Calculated properties

With r²SCAN, we obtain for Sr$_{2}$ZrTiO$_{6}$ in Fm$\bar{3}$m an electron DOS mass m$_{de}$ of 2.3 m0, a conduction-band effective DOS at 300 K of 9e+19 per cm³, an energy separation between the two lowest conduction bands of 0.00 eV, a hole mass of 1.9 m0, a hole DOS effective mass of 5.5 m0 and a N$_{V}$ (300 K) of 3.3e+20 per cm³. With r²SCAN, we obtain for Cu$_{7}$Ag$_{3}$ in P4/mmm an average net Bader charge per Cu atom of 0.01 e and an average net Bader charge per Ag atom of -0.03 e.